Simulation summary

an O vacancy near the interface of orthorhombic Hf0.5Zr0.5O2(100) on amorphous SiO2 (1.9 Å into the amorphous SiO2 from interface 1, at a site bonded to 2 Si) was studied in HISS (remark: one site in one model; a metastable level in HSE06; the same calculation in HSE06 missed its lab check), where its Fermi energy, from the orthorhombic Hf0.5Zr0.5O2 VBM, at which charge states +1 and 0 are equally stable equals 1.84 eV.
A Si atom (in C4H13N2Si; bonded to H and 2 N, and to O of the surface) of the adsorbed product of the step O-H* + SiH(NMe2)3 → O-SiH(NMe2)2* + HNMe2 on hydroxylated α-cristobalite SiO2(101) (single silanols, 4.9 OH/nm²) (coverage 0.61 per nm²) was studied in r2SCAN on r2SCAN+rVV10 geometries (remark: the product may have lower forms), where its Si Bader charge (ground state) equals 3.01 e, its q_Bader(Si) with the core hole (hole charge included) equals 2.86 e and its increase in the adsorbate's Bader electron population with the core hole (an overestimate of the charge transfer) equals 0.21.
Within r²SCAN, the metal with the most spin at an O vacancy (charge +1) in amorphous InGaZnO4 of low density (5.24 g/cm³) (remark: not checked against measurements; a learned potential made the glass; this method's Ga and In couplings were 30 to 70% too small in two measured radicals; the isotropic part lacks core polarization; such forms are almost never the stable ones; some sites aren't minima in HSE06) is found to have an isotropic ⁶⁹Ga hyperfine coupling (mean over 21 sites where that is Ga) of 1881 MHz, an isotropic ⁶⁹Ga hyperfine coupling (lowest of 21 sites where that is Ga) of 850 MHz, an isotropic ⁶⁹Ga hyperfine coupling (highest of 21 sites where that is Ga) of 3341 MHz and a scatter (1σ) of the isotropic ⁶⁹Ga hyperfine coupling (over 21 sites where that is Ga) of 695 MHz.
Within ωB97M-V//ωB97X-D3(BJ), gaseous ZrCpCl3 (name: trichloro(cyclopentadienyl)zirconium) is found to have a contribution of zirconium 4d atomic orbitals to the molecular orbital holding the excess electron in the relaxed anion of 64 %, a contribution of chlorine 3p atomic orbitals to the molecular orbital holding the excess electron in the relaxed anion of 14 %, a contribution of carbon 2p atomic orbitals to the molecular orbital holding the excess electron in the relaxed anion of 13 %, a fraction of the relaxed anion's excess-electron orbital outside the occupied free-atom shells of 8 % and a r_rms (added-electron orbital, anion at its optimized geometry) of 1.8 Å.